DFT results

Crystal  Space group  System  Theory  DOS within ~0.4 eV of EF [states/eV per atom]
YPdZn4  F-43m  -  HSE12s  0.453
InTi4GeC2  P-6m2  neutral V_In center, supercell size: 32 atoms  vdW-DF-C09  0.523